{"compound": "ordered CdS0.625Se0.375", "space_group": "Pm, no. 6", "method": "PET-MAD-S 1.6 (machine-learned potential)", "volume per atom [Å3/atom]": 27}
{"compound": "MnP-type SnPd", "system": "+1% biaxial strain parallel to (010), zero out-of-plane strain", "lab value": "unstrained SnPd (B31, Pnma): band gap 0 eV (a metal, no gap)", "method": "DFT-PBEsol", "theoretical band gap E_g [eV]": 0.0}